bare Co(0001), reaction BuSH → SBu* + H* (by S-H scission; BuSH = butanethiol), 0.84 nm² cell
functional: rev-vdW-DF2//r2SCAN+rVV10
remark: not checked against measurements
reaction energy (from the separated reactants to the adsorbed products): -2.42 eV

β-Si<sub>3</sub>N<sub>4</sub>(0001) with 6.0 NH<sub>2</sub>/nm² and 6.0 NH/nm², band of the rock of SiH3 bonded to N (the lower in wavenumber of 2 such; one mode per cell) at the reacting site after the step N-H* + SiH3(NiPr2) → N-SiH3* + HNiPr2, 1.5 nm² cell
functional: PBEsol
remark: not checked against measurements; the product may have lower forms
infrared intensity (per cell, field normal to the surface): 0.0 km/mol

F-terminated Si(111), reaction H2(g) + F* → H* + HF(g) (exchange with a surface group; the two bonds swap partners) at a surface Si atom, 1.15 nm² cell
functional: HSE06-D3(BJ)//r2SCAN+rVV10
remark: not checked against measurements
activation barrier (from the adsorbed state): 2.18 eV
transition-state energy (relative to the separated reactants): 2.13 eV
reverse barrier (from the adsorbed products): 1.57 eV

amorphous 5:1:3 indium-gallium-zinc oxide, O atom (bonded to 2 In and 1 Zn; to 1 In and 2 Zn without the defect; 2.67 Å from the defect) at interstitial H (charge -1; as H on metal; nearest metals Zn at 1.7 Å, In at 1.9 Å, In at 2.9 Å, Zn at 3.1 Å and In at 3.5 Å)
functional: r²SCAN
remark: such values missed their lab check; a learned potential made the glass; usually not the lowest form at this charge; includes a lasting rearrangement of the glass
quadrupole coupling C_Q of ¹⁷O: 4.57 MHz
field-gradient asymmetry η: 0.23

hydroxylated α-Al2O3(0001), with 15.3 bridging OH per nm², band of the O-H stretch of hydrogen-bonded OH bonded to two Al (one mode per cell) at the reacting site after the step O-H* + O-HfCl3* → (O)2HfCl2* + HCl (earlier: HfCl4 binds at O-H and loses Cl as HCl), 1.4 nm² cell
functional: r2SCAN+rVV10
remark: such values missed their lab check in r2SCAN+rVV10; the product may have lower forms
harmonic wavenumber: 3657 cm-1
harmonic wavenumber with D in place of H: 2663 cm-1

Si<sub>40</sub>O<sub>40</sub>N<sub>18</sub>C<sub>10</sub>H<sub>14</sub> model of amorphous SiOCN with 11 at.% hydrogen, reaction Si-C + H2O → Si-OH + H-C of one molecule with one Si-C bond, at one 1.98 Å bond picked for a low transition state, with the attacked Si bonded to 3 O and 1 C, and the leaving C to 2 H and 2 Si at angles of 101°, 102° and 140° to the bond, before the molecule comes
functional: r2SCAN+rVV10
remark: the glass is a bond-switching model
Bader charge of the attacked Si: 3.09 e
Bader charge of the leaving C: -1.33 e

gas-phase reaction Cu(acac)2 + H2 → CuH(acac) + Hacac, acac: acetylacetonato
functional: ωB97M-V//PBE0-D3(BJ)
remark: not checked against measurements; the saddle lies below the separated products; oxidative addition wasn't searched
activation enthalpy at 298 K (one step, from separated reactants): 132.7 kJ/mol
Gibbs energy of activation at 298 K and 1 bar (one step, from separated reactants): 162 kJ/mol
Gibbs energy of activation at 500 K and 1 bar (one step, from separated reactants): 184 kJ/mol
Gibbs energy of activation at 700 K and 1 bar (one step, from separated reactants): 207 kJ/mol

first TS of Si-N bond scission by H3PO4 in aqueous solution (Si(OH)3-NHSi(OH)3 cluster model of silicon nitride), 3 further explicit waters, etchant at 1 mol/L, associative path; at this point: Si-O forms
functional: ωB97M-V/SMD//B3LYP-D4
Si-N Wiberg bond order (bond to the leaving group): 0.49
intrinsic atomic orbital charge on the central Si: 1.87 e
intrinsic atomic orbital charge on the leaving N: -0.97 e
Si-O Wiberg bond order (forming bond): 0.20